Compound & Space group & System & Theory & Calculated E$_{CBM}$ − E$_{VBM}$ of the bands used (negative for an overlap) [eV] \\
\hline
ScAl3C3 & P63/mmc & temperature: 300, doping: 20 & r²SCAN's bands with HSE06's correction to the gap (without spin-orbit coupling) & 0.74 \\